Simulation summary

[r²SCAN] SrNiIrCu (R3m): 11 component of the elastic stiffness tensor in Voigt notation = 235 GPa, 12 component of the elastic stiffness tensor in Voigt notation = 98.5 GPa, 13 component of the elastic stiffness tensor in Voigt notation = 24.4 GPa, 33 component of the elastic stiffness tensor in Voigt notation = 128 GPa, 44 component of the elastic stiffness tensor in Voigt notation = 14.1 GPa, 14 component of the elastic stiffness tensor in Voigt notation = 7.9 GPa
[r²SCAN] ScNiRhIr (Pmmm) (remark: metallic, and in good metals electrons carry most of the heat): B/G = 2.17, longitudinal sound velocity v_L = 5.36 km/s, transverse acoustic velocity = 2.86 km/s, mean sound speed = 3.20 km/s, Debye temperature (Θ_D) = 394 K, κ_L,min = 1.1 W/mK
[r²SCAN] Sr2MgSbO6 (Fm-3m): average net Bader charge per Sr atom = 1.64 e, average net Bader charge per Mg atom = 1.77 e, average net Bader charge per Sb atom = 3.09 e, average net Bader charge per O atom = -1.36 e
[r²SCAN+U] Sr2CoRhO5 (Cmc21): shortest Co–O bond length = 1.77 angstrom, shortest Rh–O bond length = 2.06 angstrom, shortest Sr–O bond length = 2.41 angstrom
[r²SCAN] ScMnC2 (P6_3/mmc): real permittivity ε′ at 633 nm = 9.6, ε″(633 nm) = 11
[r²SCAN] TlAgF5 (Immm): absolute local spin moment on Ag including SOC = 0.50 μ_B
[r²SCAN+rVV10] C13H14MnNO3 (C2): electron effective mass along the b axis = 4.5 m_0, electron mass 4° off the ab-plane normal = 5.2 m_0
[r²SCAN] TlCuScS3 (P2_1/m): zz component of the Tl electric-field-gradient tensor in its principal axis system = -4.87 ×10²¹ V/m², Tl quadrupolar asymmetry parameter η_Q = 0.03, zz component of the Cu electric-field-gradient tensor in its principal axis system = -5.86 ×10²¹ V/m², Cu quadrupolar asymmetry parameter η_Q = 0.49, magnitude of C_Q(Cu) = 31.2 MHz, highest ν_NQR(Cu) = 16.2 MHz
[r²SCAN] SrAl2TiO6 (C2/c): electron DOS mass m_de = 11 m_0, effective conduction band density of states (300 K) = 9.7e+20 cm^-3, ΔE to next CB = 0.00 eV, valence-band hole effective mass = 10 m_0, density-of-states mass m_d* for holes = 12 m_0, valence band effective density of states N_v at 300 K = 1.1e+21 cm^-3
[r²SCAN] Na2Ca3B5O8(SO4)2(OH)2Cl (C2/c): first-order pressure coefficient of the electronic gap = 89.9 meV/GPa, calculated dE_g/d ln V = -5.07 eV, calculated logarithmic volume derivative of the minimum direct bandgap = -5.03 eV, bulk modulus B = 56.4 GPa
[r²SCAN+rVV10] CsGaZrBr6 (P-31c): energy above hull (E_hull) = 92 meV/atom, cohesive energy per atom = 3.53 eV/atom, theoretical density = 3.54 g/cm^3
[r²SCAN] TiIrAuZn (P4mm): resistivity × MFP, worst axis = 16.6 ×10⁻¹⁶ Ω m²
[r²SCAN] Ca4AuSn3 (P4/mmm): average net Bader charge per Ca atom = 1.34 e, average net Bader charge per Au atom = -1.41 e, average net Bader charge per Sn atom = -1.32 e
[r²SCAN] Ca2Pt3CuGe4 (P-4m2): calculated bandgap energy = 0.00 eV
[r²SCAN] BaMg9Ga3 (C2/m): unscreened Drude plasma energy = 4.78 eV, minimum unscreened plasma energy over polarizations = 3.79 eV, position of the lowest plasmon resonance = 11.23 eV, Q_LSP (−ε′/ε″) at 633 nm = 0.96, solar absorptance α_s (opaque) = 23 %, luminous transmittance T_lum for a 10 nm thin film = 19 %
[r²SCAN] NpPu4O10 (I4/m): atomic volume = 13.2 Å3/atom